Simulation summary

With r²SCAN+rVV10, we obtain for Li2TeO4 (#15) an effective mass of electrons of 0.65 m_0.

With r²SCAN+rVV10, without spin-orbit coupling, over all directions, we obtain for Mg2ZnBeTe4 (#82) an effective mass of electrons of 0.41 m_0.

With HSE06 with spin-orbit coupling where it matters, over all directions, we obtain for In3SbAsP (#8) (carriers: electrons) an effective mass of electrons of 0.04 m_0.

With r²SCAN, without spin-orbit coupling, over all directions, we obtain for Ba18Y11BiMo6O54 (#2) an effective mass of electrons of 3.19 m_0.

With r²SCAN, over all directions, we obtain for KGaO2 (#122) an effective mass of electrons of 0.41 m_0.

Calculations on rock-salt CsF (Fm-3m) with r²SCAN+rVV10 yield an effective mass of electrons of 0.59 m_0.

Experiment gives SiC (α, wurtzite, P63mc) an electron mass of 0.6 m_e. Calculations on 2H-SiC with HSE06 with spin-orbit coupling where it matters, over all directions yield an effective mass of electrons of 0.34 m_0.

With HSE06 with spin-orbit coupling where it matters, over all directions, we obtain for SrC2 (#12) an effective mass of electrons of 0.53 m_0.